Relaxed structures from a DFT study of Co substituting for Sc at the Σ5 (310)[001] symmetric tilt grain boundary in L12 Al3Sc

They can include metastable forms and reference structures, such as a clean host or a free molecule. Learned potentials proposed many of the starting structures, and made any amorphous part.

A bicrystal and its third vector (Al132CoSc43), relaxed in r2SCAN:
176
Lattice="8.1732 0 0 4.0866 12.923 0.0023 0 0.0051 29.0958" pbc="T T T"
Al 3.064 8.677 0.649
Al 7.151 8.678 0.648
Al 3.064 2.186 0.866
Al 7.151 2.186 0.87
Al 1.021 0.272 1.245
Al 5.108 0.272 1.245
Al 5.107 6.671 1.208
Al 9.195 6.671 1.208
Al 3.064 4.722 1.859
Al 7.151 4.722 1.856
Sc 7.151 11.258 1.941
Sc 11.238 11.258 1.945
Al 5.109 9.308 2.431
Al 9.193 9.308 2.431
Al 1.022 2.927 2.497
Al 5.107 2.927 2.497
Al 7.151 0.911 3.248
Sc 3.064 7.361 3.223
Sc 7.151 7.358 3.219
Al 3.064 0.908 3.251
Al 5.111 11.897 3.85
Al 9.191 11.897 3.85
Al 5.109 5.434 3.855
Al 9.193 5.434 3.855
Sc 3.064 3.522 4.522
Sc 7.151 3.516 4.52
Al 7.151 9.942 4.491
Al 11.238 9.945 4.495
Al 1.025 1.561 5.136
Al 5.104 1.561 5.136
Al 5.11 8.014 5.157
Al 9.192 8.014 5.157
Al 3.064 6.08 5.82
Al 7.151 6.082 5.816
Sc 7.151 12.525 5.8
Sc 11.238 12.54 5.77
Al 5.098 10.584 6.445
Al 9.204 10.584 6.445
Al 5.107 4.155 6.457
Al 9.195 4.155 6.458
Al 3.064 2.202 7.084
Al 7.151 2.208 7.077
Sc 3.064 8.648 7.112
Sc 7.151 8.65 7.113
Al 1.02 0.257 7.709
Al 5.109 0.257 7.709
Al 5.103 6.729 7.751
Al 9.2 6.729 7.751
Sc 3.065 4.775 8.413
Sc 7.151 4.795 8.419
Al 7.151 11.221 8.371
Al 11.238 11.206 8.423
Al 1.026 2.84 9.037
Al 5.103 2.84 9.037
Al 5.043 9.295 9.114
Al 9.26 9.295 9.114
Sc 3.065 0.889 9.631
Sc 7.151 0.911 9.592
Al 3.065 7.425 9.814
Al 7.151 7.359 9.756
Al 5.099 11.872 10.242
Al 9.203 11.872 10.242
Al 5.097 5.45 10.355
Al 9.206 5.45 10.355
Sc 7.151 9.942 10.915
Al 3.065 3.41 10.989
Al 7.151 3.407 10.982
Al 1.03 1.477 11.604
Al 5.099 1.477 11.604
Al 5.09 8.009 11.712
Al 9.213 8.009 11.712
Al 11.238 12.535 12.016
Al 7.151 12.4 12.338
Sc 7.151 5.94 12.354
Sc 3.065 5.951 12.389
Al 4.959 10.593 12.646
Al 9.343 10.593 12.646
Al 5.106 3.978 12.655
Al 9.196 3.978 12.655
Sc 3.065 2.122 13.743
Sc 7.151 2.218 13.795
Al 0.919 0.117 14.001
Al 5.21 0.117 14.001
Co 11.238 11.381 14.007
Al 5.128 6.767 14.149
Al 9.174 6.767 14.149
Sc 3.065 8.795 14.096
Sc 7.151 8.925 14.056
Al 5.116 4.246 15.179
Al 9.184 4.246 15.179
Al 5.034 10.682 15.333
Al 9.268 10.682 15.333
Al 3.064 6.234 15.73
Al 7.151 6.261 15.749
Al 7.151 12.587 15.701
Al 11.237 12.748 15.927
Al 5.117 8.202 16.374
Al 9.185 8.202 16.374
Sc 1.062 1.702 16.49
Sc 5.066 1.701 16.49
Al 3.064 3.647 16.979
Al 7.151 3.621 16.975
Al 7.151 10.011 16.991
Al 11.238 9.996 17.037
Sc 5.112 5.584 17.747
Sc 9.19 5.584 17.747
Al 5.114 12.023 17.751
Al 9.188 12.023 17.751
Al 3.064 1.017 18.385
Al 7.151 1.067 18.404
Al 3.064 7.501 18.386
Al 7.151 7.516 18.384
Al 1.02 2.995 19.029
Al 5.108 2.995 19.029
Sc 5.101 9.423 19.049
Sc 9.201 9.423 19.049
Al 3.064 4.931 19.683
Al 7.151 4.927 19.685
Al 7.151 11.366 19.664
Al 11.238 11.382 19.671
Sc 1.025 0.391 20.313
Sc 5.104 0.391 20.313
Al 5.107 6.862 20.341
Al 9.195 6.862 20.341
Al 3.064 2.34 20.968
Al 7.151 2.343 20.971
Al 3.064 8.787 20.993
Al 7.151 8.787 20.989
Sc 5.107 4.285 21.643
Sc 9.195 4.285 21.643
Al 5.109 10.733 21.63
Al 9.193 10.733 21.63
Al 3.064 6.221 22.273
Al 7.151 6.221 22.272
Al 7.151 12.667 22.258
Al 11.238 12.668 22.256
Al 1.021 1.693 22.898
Al 5.107 1.693 22.898
Sc 5.108 8.155 22.948
Sc 9.194 8.155 22.948
Al 3.064 3.647 23.574
Al 7.151 3.648 23.574
Al 7.151 10.096 23.587
Al 11.238 10.096 23.588
Sc 5.108 12.047 24.199
Sc 9.194 12.047 24.199
Al 5.108 5.583 24.271
Al 9.194 5.583 24.271
Al 3.064 1.043 24.825
Al 7.151 1.043 24.826
Al 3.064 7.475 24.888
Al 7.151 7.476 24.887
Sc 1.02 2.984 25.437
Sc 5.109 2.984 25.437
Al 5.108 9.503 25.536
Al 9.194 9.503 25.536
Al 7.151 11.423 26.174
Al 11.238 11.423 26.173
Al 3.064 4.88 26.288
Al 7.151 4.879 26.288
Al 1.02 0.463 26.845
Al 5.109 0.463 26.845
Sc 5.108 6.921 26.893
Sc 9.194 6.921 26.893
Al 3.064 8.905 27.21
Al 7.151 8.906 27.21
Al 3.064 2.274 27.313
Al 7.151 2.275 27.316
Sc 5.108 10.709 28.317
Sc 9.194 10.709 28.317
Al 7.151 12.753 28.553
Al 11.238 12.751 28.553
Sc 5.108 4.006 28.668
Sc 9.194 4.006 28.668
Al 3.064 6.136 28.713
Al 7.151 6.137 28.713
